Calculated properties

formula & space group & case & theory & mean distance to the nearest neighbour [Å] & shortest distance from Lu to its first shell of neighbours [Å] & longest distance from Lu to its first shell of neighbours [Å] \\
\hline
orthorhombic HgVLu & Fmm2 & -3% biaxial strain in the (010) plane, other dimensions held & PBEsol & 2.842 & 2.886 & 3.464 \\